crystal & space group & method & result \\
\hline
MnRh4CuIn2 & P4/mmm & DFT-r2SCAN & electrons per atom (filled shells, In 5s) 1.1; band centre from the Fermi level (filled shells, In 5s) -6.32 eV; electrons per atom (filled shells, In 5p) 2.2; band centre from the Fermi level (filled shells, In 5p) -3.48 eV \\
SrLaNpO₆ & P3̄1c, #163 & DFT-r2SCAN & distance to the next conduction band 0.00 eV; hole mass 3.4 m_e; hole density of states mass 6.8 m_e; effective density of valence states at 300 K 4.5e+20 per cm³; distance to the next valence band 0.16 eV \\
strontium zirconium selenide & Pnma, #62 & r2SCAN+rVV10 & quadrupole coupling size (Zr) 16.2 MHz; highest NQR line (Zr) 4.67 MHz \\
MnAl₂Br₂Cl₆ & C2/m, #12 & r2SCAN+U+rVV10 & elastic constant (C46) -0.7 GPa \\
Li3MgNi3O8 & P1 & r2SCAN+U & calculated least direct gap 0.80 eV \\
BaNiPuS₄ & P1̄, #2 & DFT-r2SCAN & hole mass (at 16° from the normal to the bc plane) 7.5 m_e; hole mass (at 15° from b) 12 m_e; hole mass (at 5° from the normal to the ab plane) 42 m_e \\
W₂Mn₅SiB₂ & P4/mbm, #127 & DFT-r2SCAN & mean Bader basin volume (W) 13.9 Å³; mean Bader basin volume (Mn) 9.9 Å³; mean Bader basin volume (Si) 12.2 Å³; mean Bader basin volume (B) 8.3 Å³ \\
YZr₂ & Cmcm, #63 & DFT-r2SCAN & nearest neighbours (Zr–Zr) 3.19 Å; nearest neighbours (Y–Zr) 3.31 Å \\
Hg₂NiTeO₆ & R3̄, #148 & r2SCAN+U shifted to the HSE06 gap & refractive index at 589 nm (across c) 2.37; refractive index at 589 nm (along c) 2.25 \\
Tb₃GaO₆ & Cmc2₁, #36 & r2SCAN shifted to the HSE06 gap & refractive index at 589 nm (along a) 1.94; refractive index at 589 nm (along b) 1.94; refractive index at 589 nm (along c) 1.97 \\
V₂Rh₂Au & P4/mbm, #127 & DFT-r2SCAN & nearest neighbours (V–Rh) 2.52 Å; nearest neighbours (Au–Au) 2.77 Å \\
ScZr₃C₂S₂ & P3m1, #156 & DFT-r2SCAN & mean Bader basin volume (Sc) 9.9 Å³; mean Bader basin volume (Zr) 12.7 Å³; mean Bader basin volume (C) 15.9 Å³; mean Bader basin volume (S) 22.0 Å³ \\